Simulation summary

BaMgBiF (P4/nmm, No. 129), -1% isotropic strain within the (001) plane
functional: DFT (PBEsol)
elastic strain energy: 1.093 meV atom⁻¹
mean in-plane normal stress in the tension-positive convention: -0.680 GPa

CsCaP (P4/nmm), +0.5% biaxial strain in the (001) plane
functional: BEEF-vdW
elastic strain energy: 0.204 meV atom⁻¹
mean in-plane normal stress in the tension-positive convention: 0.205 GPa

ZrSe<sub>3</sub> (P2<sub>1</sub>/m, No. 11), +1.5% isotropic strain within the (001) plane
functional: rVV10
elastic strain energy: 3.854 meV atom⁻¹
mean in-plane normal stress in the tension-positive convention: 1.622 GPa

MgCdSTe (P3m1), -0.5% uniaxial strain along [0001]
functional: DFT (PBEsol)
elastic strain energy: 0.129 meV atom⁻¹
uniaxial stress (tension positive): -0.269 GPa

RbNaS (P4/nmm, No. 129), [001] axis strained uniaxially by +0.5%
functional: DFT (PBEsol)
elastic strain energy: 0.026 meV atom⁻¹
uniaxial stress (tension positive): 0.122 GPa

Ga<sub>2</sub>At<sub>3</sub> (I4<sub>1</sub>/amd, No. 141), +0.75% isotropic strain within the (110) plane
functional: PET-MAD-S 1.6 (machine-learned potential)
elastic strain energy: 0.315 meV atom⁻¹
mean in-plane normal stress in the tension-positive convention: 0.182 GPa

TeSe<sub>2</sub> (C2/m, No. 12), [001] axis strained uniaxially by -1%
functional: r2SCAN+D3(BJ)
elastic strain energy: 0.327 meV atom⁻¹
uniaxial stress (tension positive): -0.364 GPa

ZnAlAsS (R3m, No. 160), -1.2% isotropic strain within the (0001) plane
functional: MS-B86bl
elastic strain energy: 2.924 meV atom⁻¹
mean in-plane normal stress in the tension-positive convention: -1.914 GPa

In<sub>3</sub>AlP<sub>2</sub>As<sub>2</sub> (P3m1, No. 156), [1-100] axis strained uniaxially by -3%
functional: DFT-LDA
elastic strain energy: 6.312 meV atom⁻¹
uniaxial stress (tension positive): -2.667 GPa

CsSrH<sub>2</sub>F (P4/mmm, No. 123), +3% isotropic strain within the (001) plane
functional: OFR2
elastic strain energy: 5.058 meV atom⁻¹
mean in-plane normal stress in the tension-positive convention: 1.414 GPa

CuIn (P6<sub>3</sub>/mmc, No. 194), [1-100] axis strained uniaxially by -1.5%
functional: HSE06 hybrid DFT
remark: doubtful: the k-mesh, or the interpolation on it, may be too coarse
elastic strain energy: 1.201 meV atom⁻¹
uniaxial stress (tension positive): -1.122 GPa

rhombohedral GeTe, -0.5% isotropic strain within the (0001) plane
functional: PET-MAD-S 1.6 (machine-learned potential)
elastic strain energy: 0.327 meV atom⁻¹
mean in-plane normal stress in the tension-positive convention: -0.370 GPa